Simulation summary

When Ag₂Al(100) (C2/m) (d_slab = 14.8 Å) is calculated with PET-OMat-S (machine-learned potential), the surface energy is 0.87 J/m².
We ran r2SCAN+SOC on CInZr₃(100) (C2/m) (d_slab = 9.7 Å) and found that its surface energy is 1.73 J/m².
When Cd₂HgS₃(010) (Cmc2₁) (d_slab = 3.6 Å) is calculated with r²SCAN, the surface energy is 0.28 J/m².
We ran LDA on MgPb₆S₇(001) (C2/m) (d_slab = 9.1 Å) (remark: doubtful: it includes the strain energy of another functional's geometry) and found that its surface energy is 0.36 J/m².
When MgO₄Ru(001) (P2/c) (d_slab = 12.6 Å) is calculated with MACE-MPA-0 (machine-learned potential), the surface energy is 0.73 J/m².
When AgNiPt₄(110) (P4/mmm) (d_slab = 3.9 Å) is calculated with PBEsol, the surface energy is 2.20 J/m².
We ran PBEsol on AsBa₂GaSn(100) (P2₁/m) (d_slab = 15.0 Å) and found that its surface energy is 0.30 J/m².
We ran r²SCAN on the (100) surface of Y2ScRh3 (Cmmm) (9.4 Å film) and found that its surface energy is 1.50 J/m².
When the (001) surface of HoB12 (Fm-3m) (7.4 Å film) is calculated with r²SCAN, the surface energy is 3.96 J/m².
When BiCuS₃Sr(010) (P2₁/m) (d_slab = 3.9 Å) is calculated with PBEsol+D3(BJ) (remark: doubtful: it includes the strain energy of another functional's geometry), the surface energy is 0.85 J/m².
When As₂In₃P(100) (Imm2) (d_slab = 8.5 Å) is calculated with LAK (remark: doubtful: it includes the strain energy of another functional's geometry), the surface energy is 0.61 J/m².
When Fe₂Ni₅(100) (C2/m) (d_slab = 5.0 Å) is calculated with r²SCAN (remark: doubtful: it includes the strain energy of another functional's geometry), the surface energy is 2.43 J/m².
We ran r²SCAN on lithium zinc phosphate(100) (I4̄) (d_slab = 4.7 Å) and found that its surface energy is 0.75 J/m².
We ran GAM on OS₂Yb₂(010) (P2₁/c) (d_slab = 6.7 Å) (remark: doubtful: it includes the strain energy of another functional's geometry) and found that its surface energy is 0.96 J/m².
We ran HSE06 on CuGaOS(001) (P2₁/c) (d_slab = 14.7 Å) and found that its surface energy is 0.60 J/m².
When the (100) surface of Ga3Al2Sb5 (C2) (4.8 Å film) is calculated with PET-MAD-S 1.6+D3(BJ) (machine-learned potential), the surface energy is 1.02 J/m².
When Ag₃Pt(100) (I4/mmm) (d_slab = 6.1 Å) is calculated with HSE06 (remark: doubtful: it includes the strain energy of another functional's geometry), the surface energy is 1.09 J/m².
When the (11-20) surface of LaNiCuGa (R3m) (6.3 Å film) is calculated with MS-B86bl (remark: doubtful: it includes the strain energy of another functional's geometry), the surface energy is 1.22 J/m².
We ran rev-vdW-DF2 on the (110) surface of Mg2LaPd (Cmcm) (11.9 Å film) (remark: doubtful: it includes the strain energy of another functional's geometry) and found that its surface energy is 1.12 J/m².
When NbSn₂(101) (I4/mcm) (d_slab = 6.5 Å) is calculated with PET-OMat-S (machine-learned potential) (remark: doubtful: the cells may differ in a second way, such as a distortion that only some of them made, so their differences needn't come from the stated change), the surface energy is 1.00 J/m².
When AsCdNa(001) (Pnma) (d_slab = 8.0 Å) is calculated with PBEsol, the surface energy is 0.50 J/m².
We ran optB88-vdW on Ru₂V₅(100) (C2/m) (d_slab = 4.6 Å) (remark: doubtful: it includes the strain energy of another functional's geometry) and found that its surface energy is 3.27 J/m².
We ran PBEsol on Ag₂AuS₂(101) (I4/mmm) (d_slab = 3.6 Å) and found that its surface energy is 0.40 J/m².
We ran HSE06 on Sc₃Si(001) (Pnma) (d_slab = 8.4 Å) (remark: doubtful: it includes the strain energy of another functional's geometry) and found that its surface energy is 1.45 J/m².